Simulation summary

| Compound | Symmetry | System | Method | Remark | Result |
|---|---|---|---|---|---|
| tetragonal Cr-Ru compound Cr4Ru | I4/m | +2% biaxial strain in the (001) plane | r2SCAN meta-GGA | without LO-TO splitting | highest phonon wavenumber at q = 0 (without LO–TO splitting) 292 cm^-1 |
| rhombohedral potassium yttrium telluride (KYTe2) | R3m | - | B1WC | - | computed bandgap energy 2.19 eV |